First-principles data

crystal, system, functional, remark, "total energy gain from adding 2 free H atoms, charge state +2 throughout [eV]"
an O vacancy with added 2 H near the interface of amorphous Al2O3 on amorphous In3GaZn2O8, 0.4 Å into the amorphous Al2O3 from interface 1, HSE, one site in one model; a lower structure may be missing; not checked against measurements, 4.19